Computed values

Formula, Symmetry, System, measured, Theory, Remark, Result
Cs₃ClI₂, "P3̄m1, trigonal", -, -, MACE-MPA-0 (machine-learned potential), without LO-TO splitting, ω_max(Γ) 100 cm⁻¹
SiSn, "R3m, rhombohedral", -, -, HISS, -, calculated minimum direct band gap 1.275 eV
tin lead silicide Sn₃PbSi₂, "Imm2, orthorhombic", "+3.6% biaxial strain in the (100) plane, other dimensions held", -, PET-OMat-S (machine-learned potential), -, E(ε) − E(0) 22.64 meV atom⁻¹; average in-plane stress (tensile positive) 2.910 GPa
half-Heusler PtScSb, "F4̄3m, cubic", -, -, DFT-r2SCAN, -, conduction-band effective mass 1.12 m0
Mg₅S₂Se₃, "Imm2, orthorhombic", -, -, DFT-r2SCAN, -, lowest ω_opt(Γ) (< 0 if imaginary) 56.28 cm⁻¹
potassium lanthanum titanium oxide KLaTi₂O₆, "C2/m, monoclinic", -2% uniaxial strain along [010], -, DFT-PBEsol, without LO-TO splitting, ω_max(Γ) 820 cm⁻¹
CoSbS₄, "C2/m, monoclinic", on the lattice of CoAsS4, -, r²SCAN+rVV10, -, mean nearest-neighbor separation 2.290 Å; average distance from the Sb site to its 6 nearest neighbors 2.463 Å
B4AlSb3As2, Imm2, +0.75% uniaxial strain along [001], -, PET-MAD-S 1.6 (machine-learned potential), without LO-TO splitting, ω_max(Γ) 631 cm⁻¹
LaGa3Al2, P-3m1, -, -, WC, -, electronic density of states near the Fermi level (within about 0.2 eV) 0.296 states/eV per atom
γ2′-AuCd, -, on the lattice of ZrAu, -, DFT-HSE06, -, electronic density of states near the Fermi level (within about 0.2 eV) 0.257 states/eV per atom; average Fermi velocity 13.12 10⁵ m/s
wurtzite beryllia, -, +3.6% uniaxial strain along [1-100], "unstrained BeO (P63mc): band gap 10.59 eV (ground-state structure, not zinc-blende; at Γ)", DFT-HSE06, -, calculated minimum direct band gap 9.209 eV
SrV2O6, C2/m, -, -, DFT-HSE06, -, calculated band gap 4.6 eV